Within LAK on r2SCAN geometries, an O atom (neighbours In at 2.13 Å (which has 4 O), In at 2.13 Å (5 O), Zn at 2.17 Å (4 O), In at 2.27 Å (5 O); 2.28 Å from the defect) at an O vacancy (charge +2; the missing O was bonded to 3 In and 1 Ga; nearest metals In at 2.4 Å, In at 2.6 Å, Ga at 2.7 Å, In at 3.0 Å and Zn at 3.6 Å) in amorphous InGaZnO4 of low density (4.75 g/cm³) (remark: such values missed their lab check; a learned potential made the glass; the structure isn't a minimum in HSE06; includes a lasting rearrangement of the glass) is found to have a ¹⁷O QCC (C_Q) of 2.50 MHz and an asymmetry parameter of the nuclear quadrupole interaction of 0.72. An O atom (bonded to 1 In, 1 Ga and 2 Zn; 3.97 Å from the defect) at interstitial H (charge +1; as a hydroxyl; nearest metals Ga at 2.5 Å, Zn at 2.5 Å, Zn at 2.5 Å, Zn at 2.6 Å and Zn at 2.9 Å) in amorphous In-Ga-Zn oxide (In:Ga:Zn = 1:1:4) was studied in LAK on r2SCAN geometries (remark: such values missed their lab check; a learned potential made the glass), where its ¹⁷O QCC (C_Q) equals -2.27 MHz.